Simulation summary

LuAu₃, (100) surface slab, ≈7 Å thick, Au → Pd substitution at the outermost Au sites | GGA-PBEsol | electron work function 4.2 eV